Calculated properties

* AlN, Li at the Al position adjacent to Ga at the Al position (Li(Al)–Ga(Al)), charge +1, spin 3/2, about Cs symmetry, nucleus: Al with 4 N at 1.87 to 1.89 Å, 3.81 Å from the atom with the most spin, mean of 2 alike: DD-PBE0 on HSE06 geometries e²qQ/h of ²⁷Al 3.65 MHz, net spin within the atom's Voronoi cell -0.002 electrons
* alpha-Al2O3 in R-3c, vacancy on the Al sublattice adjacent to Zn at the Al position (V(Al)–Zn(Al)), charge -2, spin 1, about C1 symmetry, nucleus: Al with 6 O at 1.83 to 1.99 Å, 1.92 Å from the atom with the most spin: DD-PBE0 on HSE06 geometries e²qQ/h of ²⁷Al 3.21 MHz, net spin within the atom's Voronoi cell -0.007 electrons